Calculated properties

r²SCAN+rVV10 with HSE06 band edges run on Mg2Cd3Se5 (space group I-4m2, No. 119), In atom occupying a Cd lattice site, site 4e, (x, y, z) = (0, 0, 0.2), μ limit with the lowest defect E_form finished: formation energy E_f of the defect with charge +1 for a Fermi level at the top of the valence band = -1.47 eV, formation energy E_f of the defect with charge 0 for a Fermi level at the top of the valence band = 0.75 eV